DFT results

Crystal	Symmetry	System	Theory	Remark	Result
single interstitial Rh atom in a-Y2Si2O7	-	total cell charge -1, mean over cells of the lowest-energy site	DFT (r2SCAN)	a learned potential made the glass	electrons lost by Rh according to Bader charge analysis -0.55 e; total magnetic moment 0.0 Bohr magnetons
single interstitial Rh atom in a-Si2N2O	-	total cell charge -1, mean over cells of the lowest-energy site	DFT (r2SCAN)	a learned potential made the glass	electrons lost by Rh according to Bader charge analysis -0.66 e; total magnetic moment 0.0 Bohr magnetons
single interstitial Rh atom in a-As2Se3	-	defect charge 0, ensemble average over cells	DFT (r2SCAN)	a learned potential made the glass; the guest binds to a flaw of the glass in some cells	Bader charge of Rh in the initial-state minimum before the hop 0.20 e; N↑ − N↓ in the initial state of migration 1 Bohr magnetons; distance between Rh and the closest neighboring atom in the initial configuration for migration 2.36 Å; strain energy of the glass in the initial state of migration 2.96 eV
NiSi	Pnma	rhodium-on-silicon substitution (Rh_Si)	DFT (r2SCAN)	-	QTAIM atomic charge q(Rh) -0.49 e; Rh magnetic moment 0 Bohr magnetons; trace of the relaxation volume tensor 2.0 Å3; d_min(Rh-Si) 2.45 Å; d_min(Rh-Ni) 2.45 Å